- Mo3SnS6Se2 [P3m1], neutral missing Mo atom (site 3 of 3), 36 atoms per supercell, pure elements as reference: PET-OMat-S (machine-learned potential) (remark: doubtful: it includes the strain energy of another functional's geometry) formation energy 5.10 eV
- NbMo3S4Se4 [Pmm2], neutral Se on the Mo site (site 1 of 3), 24 atoms per supercell, pure elements as reference: rVV10 formation energy 5.04 eV